Co1 In2 Sc3 in P4/mmm, #123 (10 GPa) was studied in GGA-PBEsol, where its change in cell volume equals -9.008 %. Within GGA-PBEsol, Ba1 Co2 Ge1 in P6₃/mmc, #194 (6 GPa) is found to have a change in cell volume of -8.645 %. Ge1 S2 in P4₂/nmc, #137 (3 GPa) was studied in HSE06+D3, where its change in cell volume equals -10.36 %. Within r2SCAN+D3(BJ), S4 Se1 Te1 Ti3 in P3m1, #156 (8 GPa) is found to have a change in cell volume of -12.78 %. Within r2SCAN+rVV10, ordered Ge₀.₅Si₀.₅C in R3m, #160 (1.5 GPa) is found to have a change in cell volume of -2.076 %. Within r²SCAN, Ag1 In5 in I4/mcm, #140 (1 GPa) is found to have a change in cell volume of -1.970 %. K1 Lu1 O2 in P6₃/mmc, #194 (20 GPa) was studied in HSE, where its change in cell volume equals -14.41 %. Within r²SCAN, O6 Sc1 Ta1 Zr1 in P4₂nm, #102 (5 GPa) is found to have a change in cell volume of -2.223 %. Within r²SCAN, MoZrTi2O8 in P422 (at 4.5 GPa) is found to have a change in cell volume of -1.834 %. Within r²SCAN, Cu3 Se2 in R32, #155 (16 GPa) is found to have a change in cell volume of -13.36 %. Within HSE, ordered RbO₄I₀.₅Br₀.₅ in I4̄m2, #119 (10 GPa) is found to have a change in cell volume of -22.61 %. Within r²SCAN, Ge2 Ni1 Pd2 W1 in P4̄m2, #115 (12 GPa) is found to have a change in cell volume of -5.687 %. Within GGA-PBEsol, alpha-alane (AlH₃) (10 GPa) is found to have a change in cell volume of -15.95 %. Within r2SCAN+D3(BJ), InGa7Se7S in P3m1 (at 4.5 GPa) is found to have a change in cell volume of -9.719 %. Rh2Co3 in I4/mmm (at 4 GPa) was studied in GGA-PBEsol, where its change in cell volume equals -1.574 %. Within r²SCAN, BaMoSe3 in P63/mmc (at 3 GPa) is found to have a change in cell volume of -5.497 %.